Calculated properties

## Au1 N1 V3 (Pm-3m, #221)
r2SCAN meta-GGA results
mean Bader charge (V): 1.22 e
mean Bader charge (Au): -1.78 e
mean Bader charge (N): -1.88 e

## Hf1 V2 (P63/mmc, #194)
r2SCAN meta-GGA results
mean Bader charge (Hf): 0.96 e
mean Bader charge (V): -0.48 e

## Br6 Cd1 Ge1 Sn1 (P-31c, #163)
r2SCAN+rVV10 results
mean Bader charge (Cd): 1.09 e
mean Bader charge (Sn): 1.23 e
mean Bader charge (Ge): 1.02 e
mean Bader charge (Br): -0.56 e

## C12H12N4O4Zn (P-1, #2)
r2SCAN+rVV10 results
mean Bader charge (Zn): 1.29 e
mean Bader charge (C): 0.17 e
mean Bader charge (O): -0.64 e
mean Bader charge (N): -0.43 e
mean Bader charge (H): 0.08 e

## Ca6CuSb2 (P-62m)
r2SCAN+rVV10 results
mean Bader charge (Ca): 1.27 e
mean Bader charge (Cu): -3.12 e
mean Bader charge (Sb): -2.27 e

## Na2Cu4S3 (C2/m)
r2SCAN meta-GGA results
mean Bader charge (Na): 0.86 e
mean Bader charge (Cu): 0.37 e
mean Bader charge (S): -1.07 e

## I12 Ru1 Y7 (R-3, #148)
r2SCAN+rVV10 results
mean Bader charge (Y): 1.70 e
mean Bader charge (Ru): -3.19 e
mean Bader charge (I): -0.73 e

## Cd1 Ce1 Fr1 Te3 (Cmcm, #63)
r2SCAN+rVV10 results
mean Bader charge (Fr): 0.79 e
mean Bader charge (Ce): 1.71 e
mean Bader charge (Cd): 0.48 e
mean Bader charge (Te): -0.99 e

## Al2 Co1 V1 (P4/mmm, #123)
r2SCAN meta-GGA results
mean Bader charge (V): 0.10 e
mean Bader charge (Co): -2.47 e
mean Bader charge (Al): 1.19 e

## Mg3 N1 Sn1 (Pm-3m, #221)
r2SCAN meta-GGA results
mean Bader charge (Mg): 1.64 e
mean Bader charge (Sn): -2.41 e
mean Bader charge (N): -2.51 e

## Ag5SbSe4 (Cmc21)
r2SCAN meta-GGA results
mean Bader charge (Ag): 0.31 e
mean Bader charge (Sb): 0.93 e
mean Bader charge (Se): -0.62 e

## Ga1 Nb4 Ni1 (P4/mcc, #124)
r2SCAN meta-GGA results
mean Bader charge (Nb): 0.58 e
mean Bader charge (Ni): -1.28 e
mean Bader charge (Ga): -1.03 e

## Ag1 Au1 Sc1 Y1 (P4mm, #99)
r2SCAN meta-GGA results
mean Bader charge (Y): 1.65 e
mean Bader charge (Sc): 1.60 e
mean Bader charge (Ag): -1.45 e
mean Bader charge (Au): -1.80 e

## N1 Ti1 V2 (P4/nmm, #129)
r2SCAN meta-GGA results
mean Bader charge (Ti): 1.65 e
mean Bader charge (V): 0.10 e
mean Bader charge (N): -1.85 e

## O12 Tc2 Y5 (C2/m, #12)
r2SCAN meta-GGA results
mean Bader charge (Y): 2.25 e
mean Bader charge (Tc): 2.13 e
mean Bader charge (O): -1.29 e

## C12H20N6O8S2Zn (C2/m, #12)
r2SCAN+rVV10 results
mean Bader charge (Zn): 1.44 e
mean Bader charge (C): 0.40 e
mean Bader charge (O): -0.95 e
mean Bader charge (N): -0.94 e
mean Bader charge (H): 0.33 e
mean Bader charge (S): 0.17 e

## Au1 Ta1 Ti2 (P4/mmm, #123)
r2SCAN meta-GGA results
mean Bader charge (Ti): 1.11 e
mean Bader charge (Ta): -0.72 e
mean Bader charge (Au): -1.50 e

## Er2Co12P7 (P-6)
r2SCAN meta-GGA results
mean Bader charge (Er): 1.64 e
mean Bader charge (Co): 0.12 e
mean Bader charge (P): -0.67 e

## C18H22N4O4 (P-1, #2)
r2SCAN+rVV10 results
mean Bader charge (C): 0.35 e
mean Bader charge (H): 0.11 e
mean Bader charge (O): -1.25 e
mean Bader charge (N): -0.90 e

## C16H16N4OS (P-1, #2)
r2SCAN+rVV10 results
mean Bader charge (C): 0.23 e
mean Bader charge (H): 0.12 e
mean Bader charge (O): -1.17 e
mean Bader charge (N): -1.05 e
mean Bader charge (S): -0.06 e

## Fe4 Ge1 W1 (Imma, #74)
r2SCAN meta-GGA results
mean Bader charge (W): 0.22 e
mean Bader charge (Fe): 0.05 e
mean Bader charge (Ge): -0.42 e

## ScInSeS (R3m)
r2SCAN meta-GGA results
mean Bader charge (Sc): 1.83 e
mean Bader charge (In): 0.65 e
mean Bader charge (Se): -1.21 e
mean Bader charge (S): -1.28 e

## Ba2N2Se (C2/c)
r2SCAN+rVV10 results
mean Bader charge (Ba): 1.42 e
mean Bader charge (N): -0.70 e
mean Bader charge (Se): -1.43 e

## Ba1 Br8 Cs6 (R-3, #148)
r2SCAN+rVV10 results
mean Bader charge (Cs): 0.84 e
mean Bader charge (Ba): 1.54 e
mean Bader charge (Br): -0.82 e

## double perovskite Cs2NaLuCl6
r2SCAN+rVV10 results
mean Bader charge (Cs): 0.88 e
mean Bader charge (Na): 0.88 e
mean Bader charge (Lu): 2.13 e
mean Bader charge (Cl): -0.80 e

## Sc6MnCo2 (Immm)
r2SCAN meta-GGA results
mean Bader charge (Sc): 1.15 e
mean Bader charge (Mn): -2.15 e
mean Bader charge (Co): -2.37 e

## Cu1 Ni2 Si4 (R-3m, #166)
r2SCAN meta-GGA results
mean Bader charge (Ni): -1.00 e
mean Bader charge (Cu): -0.04 e
mean Bader charge (Si): 0.51 e

## Cr1 In3 Pt12 (P4/mmm, #123)
r2SCAN meta-GGA results
mean Bader charge (Cr): 1.22 e
mean Bader charge (Pt): -0.39 e
mean Bader charge (In): 1.14 e

## La2 Se5 Th1 (Pnma, #62)
r2SCAN+rVV10 results
mean Bader charge (La): 1.86 e
mean Bader charge (Th): 2.23 e
mean Bader charge (Se): -1.19 e

## Ca2InGaS5 (Cmc21)
r2SCAN meta-GGA results
mean Bader charge (Ca): 1.56 e
mean Bader charge (In): 1.42 e
mean Bader charge (Ga): 1.30 e
mean Bader charge (S): -1.17 e

## Ag6 Mg1 Zn5 (Cmmm, #65)
r2SCAN meta-GGA results
mean Bader charge (Mg): 1.59 e
mean Bader charge (Ag): -0.47 e
mean Bader charge (Zn): 0.25 e

## Cu1 Hf5 Pb3 (P63/mcm, #193)
r2SCAN meta-GGA results
mean Bader charge (Hf): 1.18 e
mean Bader charge (Cu): -1.37 e
mean Bader charge (Pb): -1.50 e